Simulation summary

GaN with SiO2 films on its polar faces, N atom (bonded to 1 Si at 1.80 Å and 3 Ga at 1.94 to 1.97 Å; 0.7 Å into the GaN from the interface at the N face (000-1) of GaN) in a stack by HSE06 ΔSCF (remark: atoms' shifts narrowly missed their lab check; one small model of the interface) -> core-level N 1s binding-energy shift (relative to the mean line inside the GaN) 0.31 eV